Simulation summary

- β-Si₃N₄(0001) surface with 6.0 NH₂ and 6.0 NH groups per nm², F atom (no bond to the surface; accepting 4 H bonds from N) of reacted XeF2 (split into Xe (with no bond to the surface), F (with no bond to the surface) and F (on Si)), areal coverage of 0.67 per square nanometer: r²SCAN on r²SCAN+rVV10 geometries (remark: other products may be lower) ground-state partial charge on F from Bader analysis -0.84 e, Bader atomic charge q(F) in the core-hole final state, hole charge counted -0.03 e, ΔN_Bader of the adsorbate (core-hole state minus ground state, overestimates charge transfer) 0.18
- gaseous chlorodiethylaluminium (AlEt2Cl), Al atom (bonded to 2 C and Cl), free gas-phase molecule: HSE06 ΔSCF on r²SCAN+rVV10 geometries (remark: its lab check passed, but lacked some of these elements; its calibration, in a metal, may not carry over) Al 2p3/2 core-electron binding energy (CEBE) relative to vacuum after calibration to a single measured line 80.09 eV